DFT results

ScFe3O6 [Ia-3, No. 206] / DFT-r2SCAN / largest atomic moment: 3.82 μB / magnetisation: 0.00 T / lead of parallel spins over the best other order: -169 meV per magnetic atom
AlNbTiB6 [P-6m2, No. 187] / DFT-r2SCAN / volume: 8.7 Å³ per atom
Cu2Sr2O5 [Pnma, No. 62] / r2SCAN+U / formation energy: -1.76 eV per atom
Zn2CdMgP4 [P21, No. 4] / an optimally tuned hybrid with spin-orbit coupling / calculated band gap: 1.32 eV
MgK6Cl8 [Cmce, No. 64] / DFT-r2SCAN / volume: 29.7 Å³ per atom
Ni3CoFeGd (113) [Amm2, No. 38] / DFT-r2SCAN / surface energy: 1.95 J/m²
Si7C (310) [P-43m, No. 215] / DFT-r2SCAN / surface energy: 1.27 J/m²
FeMn3Si4 (10-11) [R3, No. 146] / DFT-r2SCAN / surface energy: 1.83 J/m²
Hf4AlN5 [P3m1, No. 156] / r2SCAN, for the best-conducting or the mean polarisation / energy of the lowest plasmon for the best-conducting or the mean polarisation: 3.12 eV
VCu2NaO4 [I-42m, No. 121], temperature: 300 / Boltzmann equation in PET-MAD, on a structure that the potential relaxed and DFT didn't / mean width of the phonons, as a share of their frequency, at 300 K by the Boltzmann equation in a learned potential: 14.23 %
ZnCuS2 (01-15) [R3m, No. 160] / DFT-r2SCAN / surface energy: 0.57 J/m²
Nd2LuGa5O12 [I41/acd] / DFT-r2SCAN / change of the mean refractive index with pressure: -0.75 10⁻³ per GPa / largest stress-optic coefficient: 2.99 per TPa / largest acousto-optic figure of merit for longitudinal sound: 0.34 10⁻¹⁵ s³/kg / largest Brillouin figure n⁷p²/ρv: 2.1 10⁻⁹ m² s/kg
Ir2Ba3O9 (11-26) [R-3c, No. 167] / DFT-r2SCAN / surface energy: 0.67 J/m²
CrVO4H2 [C2/m, No. 12] / r2SCAN+rVV10 / formation energy: -2.02 eV per atom
Al3ZnFe2 [C2, No. 5] / DFT-r2SCAN / formation energy: -0.11 eV per atom
Ag2Mg7Cd4I18Br6 [P312], temperature: 300 / PET-OMAD, anharmonic (SCPH), static frequency at 300 K, on a structure that the potential relaxed and DFT didn't / static frequency of the lowest optical mode at Γ at 300 K by SCPH in a learned potential: 15 cm⁻¹
Cu2Al2Te3Se [C2] / a fit to the RPA's screening (on r2SCAN's bands) / inverse range of the screening: 1.19 Å⁻¹
Pb3GeTe3S [R3m, No. 160], temperature: 300, bands: hse06, carriers: holes, doping: 19 / AMSET without the carriers' screening of phonons (r2SCAN's bands fitted to HSE06's, with spin-orbit coupling) / Seebeck coefficient with 10¹⁹ holes per cm³ at 300 K by AMSET: 246 μV/K / peak power factor with holes at 300 K by AMSET: 13.2 μW/(cm K²) / peak power factor with holes at 300 K by AMSET along the best axis: 13.8 μW/(cm K²) / ratio of the best axis's peak power factor with holes at 300 K by AMSET to the worst axis's at that doping: 1.0 / peak figure of merit with holes at 300 K for an assumed lattice: 0.20
NaAg3Ni2O6 [R-3c], temperature: 600, bands: hse06, carriers: electrons, doping: 19 / r2SCAN's bands fitted to HSE06's (with spin-orbit coupling) / band gap of the bands used, in HSE06 with spin-orbit coupling: 1.41 eV
CoSe [F-43m] / DFT-r2SCAN / energy above competing phases: -7 meV/atom
magnesium molybdate [I4132, No. 214] / r2SCAN+U / energy above competing phases: 79 meV/atom
ordered Ba0.375Sr0.125Ca0.5 [Im-3m, No. 229] / DFT-r2SCAN / largest atomic moment: 0.02 μB / magnetisation: 0.01 T / size of the spin polarisation at Fermi level: 8 % / lead of parallel spins over the best other order: 31 meV per magnetic atom
hafnium disilicide (111) [Fddd, No. 70] / DFT-r2SCAN / work function: 4.42 eV [measured: HfSi2 (Cmcm): work function = 4.51 eV (298 K)]
CoFeB2 [Pmmn, No. 59] / r2SCAN, Reuss's bound at 300 K / Reuss bulk modulus at 300 K by r2SCAN: 252.0 GPa